At the PET-OMAD-S (machine-learned potential) level, chalcopyrite LiInTe2 in I-42d shows a ΔH_f of -0.58 eV per atom.